Simulation summary

| Compound | Case | Functional | Remark | Result |
|---|---|---|---|---|
| SiO2 on biaxially strained Si0.5Ge0.5(001) (in-plane lattice constant of Si) | Si dangling bond (backed by two Si and one Ge, a centre of the Pb family) near the interface, 0.9 Å into the Si0.5Ge0.5 from interface 1, total charge 0, reaction: Si• + HF → Si-F + H | LC-ωPBE + transition-state theory with a kT/h prefactor | one path at one site in one model; the released atom ends up bonded, not free; an end point may not be fully relaxed; more than one step, with one saddle converged; not checked against measurements | log10 of the ZPE-corrected forward rate constant in s⁻¹ at 125 °C -2.0; log10 of the ZPE-corrected forward rate constant in s⁻¹ at 400 °C 4.3 |
| Σ5 (210)[001] symmetric tilt grain boundary of face-centred cubic iridium | pulled along its normal at 0 K with the lateral lattice held, 30-site bicrystal 3.9 Å across at its narrowest with boundaries 13 Å apart, 450 eV cutoff | DFT (r2SCAN) | not checked against measurements; less sure, as a step didn't converge; a rearranged structure's, as it gave way in part first, so it may depend much on the loading steps; usually a few % past an instability | maximum normal stress in a first-principles tensile test 32.1 GPa |